SrTiN2 in P4/nmm by DFT-r2SCAN => crystallographic density Dx 4.68 g/cm3, decomposition energy ΔEd (compound minus competing phases) -134 meV atom⁻¹, E_coh 5.62 eV per atom
calcium magnesium tin sulfide CaMgSnS4 in No. 10 by r2SCAN+rVV10 => crystallographic density Dx 3.31 g/cm3, decomposition energy ΔEd (compound minus competing phases) 10 meV atom⁻¹, E_coh 4.22 eV per atom
cuprous oxide in No. 12 by r2SCAN+U => crystallographic density Dx 6.15 g/cm3, decomposition energy ΔEd (compound minus competing phases) 50 meV atom⁻¹; vs measured: Cu2O (cuprite, Pn-3m): density 6.14 g/cm³ (from specific gravity)
lithium zinc indium sulfide LiZn3InS5 in No. 1 by r2SCAN+rVV10 => crystallographic density Dx 3.88 g/cm3, decomposition energy ΔEd (compound minus competing phases) 20 meV atom⁻¹, E_coh 3.48 eV per atom
Zn8In3Ga5O20 in P63/mmc by DFT-r2SCAN => crystallographic density Dx 6.16 g/cm3, decomposition energy ΔEd (compound minus competing phases) 33 meV atom⁻¹, E_coh 4.33 eV per atom
zirconium gallium aluminum germanide ZrGaAlGe in No. 119 by DFT-r2SCAN => crystallographic density Dx 6.28 g/cm3, decomposition energy ΔEd (compound minus competing phases) 70 meV atom⁻¹, E_coh 4.45 eV per atom, electronic density of states at the Fermi level N(EF) 0.43 per eV per atom
intermetallic Ta6Ru7 in No. 2 by DFT-r2SCAN => crystallographic density Dx 14.60 g/cm3, decomposition energy ΔEd (compound minus competing phases) 46 meV atom⁻¹, E_coh 7.44 eV per atom, electronic density of states at the Fermi level N(EF) 0.43 per eV per atom
Nb2Ti2Mg5C3O6 in No. 164 by r2SCANh => crystallographic density Dx 4.97 g/cm3, decomposition energy ΔEd (compound minus competing phases) 45 meV atom⁻¹
magnesium silicide Mg15Si in No. 187 by DFT-r2SCAN => crystallographic density Dx 1.87 g/cm3, decomposition energy ΔEd (compound minus competing phases) 68 meV atom⁻¹, E_coh 1.87 eV per atom, electronic density of states at the Fermi level N(EF) 0.42 per eV per atom
lanthanum iridium silicide LaIr2Si in No. 141 by DFT-r2SCAN => crystallographic density Dx 12.07 g/cm3, decomposition energy ΔEd (compound minus competing phases) -80 meV atom⁻¹, E_coh 6.78 eV per atom, electronic density of states at the Fermi level N(EF) 0.34 per eV per atom
zirconium hydride Zr4H in No. 156 by DFT-r2SCAN => crystallographic density Dx 6.24 g/cm3, E_coh 5.12 eV per atom, electronic density of states at the Fermi level N(EF) 1.189 per eV per atom
sodium scandium vanadium oxide Na3ScV2O8 in No. 58 by DFT-r2SCAN => crystallographic density Dx 3.17 g/cm3, decomposition energy ΔEd (compound minus competing phases) 14 meV atom⁻¹, E_coh 5.53 eV per atom
copper indium zirconium sulfide CuInZr2S6 in No. 2 by r2SCAN+rVV10 => crystallographic density Dx 4.26 g/cm3, E_coh 5.01 eV per atom
copper hafnium oxide Cu4Hf3O8 in No. 166 by DFT-r2SCAN => crystallographic density Dx 7.30 g/cm3, decomposition energy ΔEd (compound minus competing phases) 194 meV atom⁻¹, E_coh 6.12 eV per atom
NaGdZn6V16O48 in C2 by DFT-r2SCAN => crystallographic density Dx 4.39 g/cm3, decomposition energy ΔEd (compound minus competing phases) 20 meV atom⁻¹, E_coh 5.54 eV per atom
palladium platinum antimonide Pd3PtSb4 in No. 12 by OFR2 => crystallographic density Dx 10.22 g/cm3, electronic density of states at the Fermi level N(EF) 0.43 per eV per atom
lithium gallium aluminum oxide Li2GaAlO4 in No. 74 by DFT-r2SCAN => crystallographic density Dx 4.34 g/cm3, decomposition energy ΔEd (compound minus competing phases) 32 meV atom⁻¹, E_coh 5.16 eV per atom
silver palladium oxide Ag2Pd2O7 in No. 227 by DFT-PBEsol => crystallographic density Dx 7.34 g/cm3, decomposition energy ΔEd (compound minus competing phases) 65 meV atom⁻¹, electronic density of states at the Fermi level N(EF) 0.56 per eV per atom
NbRbTeO6 in No. 46 by DFT-r2SCAN => crystallographic density Dx 4.89 g/cm3, E_coh 5.00 eV per atom
BaBe13 in Fm-3c by DFT-PBEsol => crystallographic density Dx 2.89 g/cm3, electronic density of states at the Fermi level N(EF) 0.13 per eV per atom
intermetallic Hf23In12 in No. 189, spin-restricted by DFT-r2SCAN => crystallographic density Dx 11.84 g/cm3, E_coh 5.15 eV per atom, electronic density of states at the Fermi level N(EF) 0.856 per eV per atom
lanthanum bismuth titanium oxide LaBiTiO6 in No. 149 by r2SCAN+rVV10 => crystallographic density Dx 6.40 g/cm3, decomposition energy ΔEd (compound minus competing phases) 78 meV atom⁻¹, E_coh 5.78 eV per atom
mercury cadmium telluride Hg4Cd30Te in No. 12 by r2SCAN+rVV10 => crystallographic density Dx 9.15 g/cm3, decomposition energy ΔEd (compound minus competing phases) 54 meV atom⁻¹, E_coh 1.28 eV per atom, electronic density of states at the Fermi level N(EF) 0.31 per eV per atom
intermetallic Nb6AgBi in No. 63 by DFT-r2SCAN => crystallographic density Dx 8.95 g/cm3, decomposition energy ΔEd (compound minus competing phases) 70 meV atom⁻¹, E_coh 5.42 eV per atom, electronic density of states at the Fermi level N(EF) 0.73 per eV per atom